{"compound": "clean rutile TiO2(110)", "system": "surface Ti atom (bonded to 5 O, and to Si of the adsorbate; 1.2 Å below the adsorbate-free surface's top heavy atom) beside the adsorbed product of the step Si2Cl6 → SiCl3* + SiCl3* (SiCl3 = trichlorosilyl), coverage 0.87 per nm²", "method": "r²SCAN+rVV10", "remark": "the product may have lower forms", "shortest bond length Ti-O [Å]": 1.92, "longest bond length Ti-O [Å]": 2.07, "bond length Ti-Si (to the adsorbate) [Å]": 2.69}